Relaxed structures from a DFT study of these cases:
- the reaction Co(THF)* + THF(g) → Co(THF)2* at the added Co atom (originally bonded to 4 Cl) on CoCl2(10-14) with one added CoCl2 unit
- the reaction Co(THF)2* + 2 Cl* → CoCl2(THF)2(g) at the added Co atom (originally bonded to 4 Cl) on CoCl2(10-14) with one added CoCl2 unit
- the reaction Co* + 2 Cl* → CoCl2(g) at the added Co atom (originally bonded to 4 Cl) on CoCl2(10-14) with one added CoCl2 unit
- the reaction Co* + 2 Cl* + 2 THF(g) → CoCl2(THF)2(g) at the added Co atom (originally bonded to 4 Cl) on CoCl2(10-14) with one added CoCl2 unit
- the etch reaction CoCl2(s) + 2 THF(g) → CoCl2(THF)2(g) of bulk CoCl2 (R-3m)
- the added Co atom (originally bonded to 4 Cl) carrying 1 THF on CoCl2(10-14) with one added CoCl2 unit
- the added Co atom (originally bonded to 4 Cl) carrying 2 THF on CoCl2(10-14) with one added CoCl2 unit

They can include metastable forms and reference structures, such as a clean host or a free molecule. Learned potentials proposed many of the starting structures, and made any amorphous part.

A slab (C8Cl50Co25H16O2, net moment 75 μB), relaxed in r2SCAN+rVV10 with the first 18 atoms held:
101
Lattice="12.6963 0 0 4.9352 11.6979 0 0 0 30" pbc="T T F"
Cl 12.586 0.162 6.004
Cl 2.826 2.115 6
Cl 5.766 4.064 6.002
Cl 8.706 6.013 6.003
Cl 11.646 7.96 6.004
Cl 14.584 9.909 6.005
Cl 7.898 0.851 6.411
Cl 10.836 2.801 6.411
Cl 13.774 4.753 6.413
Cl 4.016 6.702 6.414
Cl 6.955 8.65 6.414
Cl 9.894 10.598 6.411
Co 10.335 0.365 6.519
Co 13.272 2.317 6.518
Co 3.514 4.268 6.518
Co 6.454 6.216 6.52
Co 9.395 8.165 6.52
Co 12.332 10.114 6.519
Co 7.796 0.999 8.824
Co 10.732 2.947 8.819
Co 13.672 4.914 8.821
Co 3.913 6.87 8.838
Co 6.842 8.817 8.829
Co 9.792 10.754 8.824
Cl 10.196 0.565 8.857
Cl 5.412 1.408 8.877
Cl 13.136 2.525 8.852
Cl 8.345 3.351 8.875
Cl 3.378 4.484 8.854
Cl 11.283 5.303 8.859
Cl 6.314 6.433 8.856
Cl 14.229 7.274 8.887
Cl 9.251 8.376 8.855
Cl 4.461 9.219 8.909
Cl 12.197 10.318 8.859
Cl 7.411 11.165 8.881
Cl 0.04 0.018 11.313
Cl 7.73 1.099 11.272
Co 5.356 1.501 11.316
Cl 2.962 1.958 11.318
Cl 10.662 3.038 11.261
Co 8.282 3.437 11.317
Cl 5.879 3.887 11.31
Cl 13.605 4.992 11.252
Co 11.218 5.386 11.288
Cl 8.802 5.817 11.284
Cl 3.858 6.957 11.284
Co 14.157 7.377 11.318
Cl 11.736 7.748 11.311
Cl 6.798 8.913 11.277
Cl 9.732 10.855 11.272
Co 7.358 11.263 11.327
Co 4.407 9.325 11.37
Cl 14.729 9.725 11.472
Co 12.504 0.194 13.64
Co 5.718 4.081 13.641
Co 8.627 6.002 13.608
Cl 5.269 1.658 13.744
Co 2.777 2.119 13.651
Cl 11.082 5.475 13.706
Cl 14.049 7.396 13.703
Co 11.646 7.881 13.676
Cl 7.283 11.428 13.75
Cl 8.166 3.593 13.757
Cl 4.419 9.498 13.785
Co 14.618 9.824 13.981
Cl 12.236 10.074 14.001
Cl 10.274 0.438 14.075
Cl 13.24 2.327 14.239
Cl 3.476 4.253 14.235
Cl 6.392 6.229 14.167
Cl 9.353 8.129 14.162
H 13.309 5.512 15.509
H 9.619 11.372 15.739
H 7.5 0.075 16.121
Cl 14.825 9.486 16.323
H 11 4.447 16.449
H 10.203 6.727 16.398
C 13.278 5.961 16.502
O 12.254 7.036 16.463
H 14.234 6.438 16.718
H 9.889 9.191 16.705
H 5.767 1.598 16.802
C 9.656 11.366 16.83
C 11.019 6.512 17.086
C 12.012 11.594 17.11
O 11.637 10.179 17.162
H 8.657 11.569 17.217
C 5.778 0.65 17.34
C 11.273 5.036 17.327
C 10.198 10.041 17.313
H 13.203 3.998 17.392
Co 12.967 8.733 17.355
C 12.785 4.993 17.548
H 7.835 0.066 17.875
H 10.88 7.053 18.024
H 10.707 4.672 18.183
H 5.63 0.851 18.403
H 9.981 9.854 18.369
H 13.042 5.346 18.548
Cl 13.162 8.189 19.447

A slab (C8Cl50Co25H16O2, net moment 75 μB), relaxed in r2SCAN+rVV10 with the first 18 atoms held:
101
Lattice="12.6963 0 0 4.9352 11.6979 0 0 0 30" pbc="T T F"
Cl 12.586 0.162 6.004
Cl 2.826 2.115 6
Cl 5.766 4.064 6.002
Cl 8.706 6.013 6.003
Cl 11.646 7.96 6.004
Cl 14.584 9.909 6.005
Cl 7.898 0.851 6.411
Cl 10.836 2.801 6.411
Cl 13.774 4.753 6.413
Cl 4.016 6.702 6.414
Cl 6.955 8.65 6.414
Cl 9.894 10.598 6.411
Co 10.335 0.365 6.519
Co 13.272 2.317 6.518
Co 3.514 4.268 6.518
Co 6.454 6.216 6.52
Co 9.395 8.165 6.52
Co 12.332 10.114 6.519
Co 7.796 1.002 8.822
Co 10.732 2.951 8.819
Co 13.67 4.916 8.822
Co 3.911 6.871 8.838
Co 6.84 8.818 8.83
Co 9.791 10.755 8.822
Cl 10.197 0.569 8.857
Cl 5.411 1.41 8.867
Cl 13.136 2.528 8.852
Cl 8.347 3.355 8.873
Cl 3.377 4.486 8.854
Cl 11.283 5.304 8.864
Cl 6.313 6.434 8.857
Cl 14.227 7.275 8.886
Cl 9.249 8.377 8.855
Cl 4.46 9.219 8.908
Cl 12.196 10.32 8.858
Cl 7.409 11.164 8.881
Cl 0.042 0.018 11.305
Cl 7.73 1.102 11.265
Co 5.357 1.507 11.303
Cl 2.963 1.959 11.306
Cl 10.662 3.041 11.263
Co 8.283 3.442 11.317
Cl 5.881 3.894 11.299
Cl 13.605 4.993 11.255
Co 11.22 5.386 11.3
Cl 8.806 5.821 11.289
Cl 3.856 6.96 11.287
Co 14.154 7.377 11.318
Cl 11.733 7.746 11.31
Cl 6.792 8.912 11.281
Cl 9.734 10.857 11.265
Co 7.362 11.26 11.329
Co 4.403 9.327 11.372
Cl 14.727 9.725 11.462
Co 12.471 0.202 13.623
Co 2.756 2.112 13.636
Co 5.708 4.079 13.631
Co 8.616 6.011 13.61
Cl 5.274 1.661 13.722
Cl 11.085 5.486 13.725
Cl 14.038 7.41 13.701
Co 11.624 7.886 13.679
Cl 7.286 11.431 13.748
Cl 8.161 3.6 13.755
Cl 4.397 9.517 13.799
Cl 12.215 10.085 13.948
Cl 10.24 0.458 14.039
Co 14.592 9.843 13.966
Cl 9.332 8.145 14.145
Cl 13.218 2.322 14.216
Cl 3.466 4.236 14.234
Cl 6.376 6.229 14.162
H 7.218 0.383 15.825
H 13.574 6.035 15.764
H 4.388 0.237 15.943
H 11.883 4.412 16.34
H 10.111 6.547 16.307
Cl 14.721 9.551 16.324
O 12.052 7.249 16.504
C 13.061 6.176 16.71
H 9.612 9.676 16.662
C 6.99 0.193 16.875
H 5.784 1.995 16.909
C 4.615 0.141 17.006
O 11.476 10.501 16.971
C 10.785 6.809 17.123
C 12.274 4.977 17.189
Co 12.75 9.017 17.278
C 10.058 10.443 17.296
C 5.817 1.012 17.379
H 7.896 0.29 17.473
H 13.759 6.537 17.469
H 3.719 0.377 17.58
H 10.382 7.654 17.68
H 12.894 4.312 17.79
C 11.144 5.623 17.987
H 10.29 4.961 18.132
H 9.966 10.171 18.352
H 5.873 1.144 18.461
H 11.503 5.964 18.959
Cl 12.74 8.668 19.427

A slab (C8Cl50Co25H16O2, net moment 75 μB), relaxed in r2SCAN+rVV10 with the first 18 atoms held:
101
Lattice="12.6963 0 0 4.9352 11.6979 0 0 0 30" pbc="T T F"
Cl 12.586 0.162 6.004
Cl 2.826 2.115 6
Cl 5.766 4.064 6.002
Cl 8.706 6.013 6.003
Cl 11.646 7.96 6.004
Cl 14.584 9.909 6.005
Cl 7.898 0.851 6.411
Cl 10.836 2.801 6.411
Cl 13.774 4.753 6.413
Cl 4.016 6.702 6.414
Cl 6.955 8.65 6.414
Cl 9.894 10.598 6.411
Co 10.335 0.365 6.519
Co 13.272 2.317 6.518
Co 3.514 4.268 6.518
Co 6.454 6.216 6.52
Co 9.395 8.165 6.52
Co 12.332 10.114 6.519
Co 7.798 1 8.818
Co 10.737 2.958 8.816
Co 13.67 4.928 8.827
Co 3.902 6.874 8.843
Co 6.837 8.811 8.828
Co 9.793 10.751 8.819
Cl 10.199 0.571 8.856
Cl 5.415 1.405 8.86
Cl 13.138 2.538 8.852
Cl 8.354 3.355 8.858
Cl 3.373 4.491 8.857
Cl 11.289 5.318 8.864
Cl 6.304 6.431 8.857
Cl 14.225 7.278 8.915
Cl 9.248 8.373 8.855
Cl 4.454 9.214 8.911
Cl 12.198 10.317 8.857
Cl 7.409 11.154 8.866
Cl 0.04 0.01 11.277
Cl 7.729 1.101 11.258
Co 5.357 1.5 11.3
Cl 2.961 1.941 11.259
Cl 10.673 3.056 11.254
Co 8.293 3.438 11.296
Cl 5.891 3.887 11.263
Cl 13.6 5.008 11.276
Co 11.218 5.407 11.299
Cl 8.805 5.824 11.268
Cl 3.844 6.964 11.31
Cl 11.74 7.768 11.329
Cl 6.786 8.903 11.277
Cl 9.734 10.854 11.26
Co 7.357 11.249 11.309
Co 14.149 7.376 11.375
Co 4.398 9.327 11.374
Cl 14.712 9.722 11.467
Co 12.51 0.228 13.6
Co 2.789 2.128 13.584
Co 5.726 4.079 13.585
Co 8.661 6.014 13.593
Cl 5.243 1.681 13.735
Cl 8.168 3.599 13.715
Cl 11.082 5.522 13.723
Co 11.622 7.991 13.694
Cl 7.273 11.434 13.718
Cl 13.994 7.462 13.802
Cl 4.379 9.533 13.794
Cl 10.28 0.537 13.947
Co 14.566 9.944 13.936
Cl 12.204 10.202 13.944
Cl 3.45 4.322 14.001
Cl 9.314 8.178 14.077
Cl 13.269 2.351 14.198
Cl 6.417 6.212 14.193
H 3.893 6.477 15.64
H 10.53 9.555 16.142
H 11.048 6.029 16.273
Cl 14.713 9.882 16.312
O 11.787 7.948 16.541
H 13.974 4.654 16.561
O 14.834 6.529 16.738
C 3.586 6.734 16.654
H 3.529 3.942 16.766
H 9.034 7.29 16.793
H 3.775 7.79 16.835
C 11.053 9.155 17.008
C 11.104 6.753 17.082
Co 13.711 8.089 17.222
C 14.558 5.205 17.3
H 11.799 9.873 17.349
H 5.193 5.548 17.493
C 3.222 4.584 17.591
C 9.77 7.249 17.598
C 4.151 5.797 17.696
H 11.721 6.368 17.897
C 10.116 8.657 18.085
H 13.975 5.364 18.209
H 9.24 9.299 18.173
H 9.39 6.608 18.393
H 3.2 3.991 18.505
H 4.082 6.251 18.687
H 10.63 8.614 19.046
Cl 13.535 8.049 19.397

A slab (C8Cl50Co25H16O2, net moment 75 μB), relaxed in r2SCAN+rVV10 with the first 18 atoms held:
101
Lattice="12.6963 0 0 4.9352 11.6979 0 0 0 30" pbc="T T F"
Cl 12.586 0.162 6.004
Cl 2.826 2.115 6
Cl 5.766 4.064 6.002
Cl 8.706 6.013 6.003
Cl 11.646 7.96 6.004
Cl 14.584 9.909 6.005
Cl 7.898 0.851 6.411
Cl 10.836 2.801 6.411
Cl 13.774 4.753 6.413
Cl 4.016 6.702 6.414
Cl 6.955 8.65 6.414
Cl 9.894 10.598 6.411
Co 10.335 0.365 6.519
Co 13.272 2.317 6.518
Co 3.514 4.268 6.518
Co 6.454 6.216 6.52
Co 9.395 8.165 6.52
Co 12.332 10.114 6.519
Co 7.794 1.001 8.824
Co 10.73 2.95 8.818
Co 13.67 4.917 8.82
Co 3.911 6.872 8.838
Co 6.839 8.82 8.828
Co 9.791 10.755 8.824
Cl 10.195 0.568 8.857
Cl 5.411 1.409 8.873
Cl 13.135 2.528 8.851
Cl 8.344 3.353 8.873
Cl 3.376 4.486 8.854
Cl 11.281 5.305 8.857
Cl 6.313 6.436 8.856
Cl 14.226 7.276 8.886
Cl 9.25 8.378 8.855
Cl 4.458 9.221 8.909
Cl 12.196 10.32 8.859
Cl 7.409 11.166 8.881
Cl 0.04 0.021 11.31
Cl 7.729 1.1 11.27
Co 5.357 1.504 11.314
Cl 2.961 1.959 11.314
Cl 10.661 3.04 11.259
Co 8.281 3.44 11.315
Cl 5.879 3.89 11.305
Cl 13.603 4.993 11.251
Co 11.218 5.388 11.288
Cl 8.804 5.82 11.281
Cl 3.856 6.959 11.283
Co 14.155 7.378 11.318
Cl 11.736 7.75 11.315
Cl 6.796 8.915 11.276
Cl 9.733 10.856 11.27
Co 7.359 11.263 11.329
Co 4.402 9.329 11.368
Cl 14.724 9.725 11.475
Co 12.479 0.193 13.632
Co 2.759 2.11 13.648
Co 5.701 4.076 13.636
Co 8.61 5.996 13.604
Cl 5.268 1.661 13.737
Cl 11.083 5.474 13.706
Cl 14.048 7.395 13.702
Co 11.641 7.87 13.686
Cl 7.284 11.43 13.749
Cl 8.164 3.597 13.754
Cl 4.417 9.504 13.787
Co 14.61 9.815 13.99
Cl 12.225 10.062 14.024
Cl 10.25 0.432 14.071
Cl 13.221 2.318 14.235
Cl 3.459 4.241 14.238
Cl 6.374 6.224 14.16
Cl 9.342 8.118 14.159
H 13.311 5.494 15.499
H 9.702 11.328 15.68
H 7.559 0.042 16.183
Cl 14.829 9.474 16.33
H 11 4.432 16.447
H 10.216 6.713 16.394
C 13.286 5.939 16.494
O 12.268 7.019 16.464
H 14.245 6.411 16.708
H 9.937 9.156 16.668
H 5.794 1.564 16.778
C 9.69 11.329 16.771
C 11.031 6.496 17.084
H 8.675 11.53 17.112
O 11.659 10.152 17.206
C 12.031 11.568 17.155
C 5.785 0.62 17.322
C 11.28 5.02 17.324
C 10.215 10.009 17.286
H 13.206 3.973 17.376
Co 12.989 8.706 17.376
C 12.793 4.969 17.538
H 7.819 0.05 17.95
H 10.89 7.038 18.022
H 10.717 4.658 18.183
H 9.946 9.825 18.331
H 5.588 0.827 18.377
H 13.056 5.316 18.539
Cl 13.182 8.138 19.462
